DFT results

An Al atom (bonded to 4 O at 1.70 to 1.84 Å; 3.0 Å from the defect's centre; 1.9 Å into the amorphous Al2O3 from the interface) at an O vacancy with added S (charge +2; 0.7 Å into the amorphous InGaZnO4 from the interface) in a stack of a-Al2O3 on a-InGaZnO4 was studied in PBEsol ΔSCF on HSE06 geometries (remark: atoms' shifts narrowly missed their lab check; one small model of the interface; includes a wider rearrangement of the stack; atoms move off their sites; the frozen core made Al's shifts 12% off in test molecules), where its Al 2p chemical shift relative to the same atom in the absence of the defect equals 0.45 eV, its initial-state part of the defect-induced Al 2p BE shift (same atom, with vs. without the defect) equals 0.51 eV and its final-state contribution to the Al 2p core-level shift relative to the same atom without the defect equals -0.06 eV.
An Al atom (bonded to 4 O at 1.77 to 1.88 Å; 2.6 Å from the defect's centre; 2.5 Å into the amorphous Al2O3 from the electrode's outer plane) at H on O's site (1.0 Å outside the electrode's outer plane) in a stack of Mo(110)/a-Al2O3/Mo(110) (+6.2 O/nm²) was studied in LAK ΔSCF on r2SCAN geometries (remark: atoms' shifts narrowly missed their lab check; one small model of the interface; the stack has a lower, rebuilt form; the shift's zero is unsure by a few tenths of an eV; the frozen core made Al's shifts 12% off in test molecules), where its Al 2p CLS vs. the mean BE 3–5.5 Å from the metal in defect-free a-Al2O3 equals -1.02 eV.